Calculated properties

monoclinic Cd₂SnSi₂O₈ (C2/m, #12), Snᵢ⁰, 26-atom cell, from the pure elements / SevenNet-l3i5 (machine-learned potential) / formation energy: -0.05 eV
Nb5Pt (P-1) / r2SCAN / lattice constant a: 3.380 Å / lattice constant b: 5.376 Å / lattice constant c: 6.414 Å / density: 10.43 g/cm³ / mean distance to the nearest neighbour: 2.813 Å / mean distance from Pt to its 14 nearest neighbours: 3.022 Å
WPt5Cu4 (P4/mmm) / PET-OMat-S (machine-learned potential) / volume: 14.2 Å³ per atom
trigonal NbMoN₂ (P-31m, #162) / HSE06 / volume: 10.2 Å³ per atom
orthorhombic Ti₄CoNi₃ (Amm2, #38) / r²SCAN+rVV10 (remark: doubtful: the cell and its end members may not have kept one structure) / energy of mixing from TiCo and TiNi in the Cmcm structure: 12.96 meV/atom
Nb4CoNi5Al2 (Amm2) / PBEsol / formation energy: -0.36 eV per atom
Ag2TeS (Pc), neutral Ag vacancy (next to 3 Ag, 1 S and 2 Te), 32-atom cell, from the pure elements / PBEsol / formation energy: 0.28 eV
tetragonal BaMgZr₂O₆ (I-42m, #121) / SevenNet-0+D3(BJ) (machine-learned potential) (remark: doubtful: the cell and its end members may not have kept one structure) / energy of mixing from BaZrO3 and MgZrO3 in the I4/mcm structure: -33.33 meV/atom
tetragonal Rh₂Ni₂AsP (P4mm, #99) / r²SCAN-L / density of states within about 0.4 eV of the Fermi level: 0.260 states/eV per atom
orthorhombic BaMgO₂ (Pnma, #62), (001) surface, 6.0 Å film / HISS+SOC / calculated smallest direct gap: 4.787 eV
NiCu4 (I4/mmm), (101) surface, 9.9 Å film / HISS / work function: 4.32 eV
tetragonal KLiTe (P4/nmm, #129) / HSE06 / elastic constant C44: 11.00 GPa / Poisson's ratio (Hill average): 0.245 / longitudinal speed of sound in a polycrystal: 3.422 km/s / transverse speed of sound in a polycrystal: 1.988 km/s / elastic Debye temperature: 211.4 K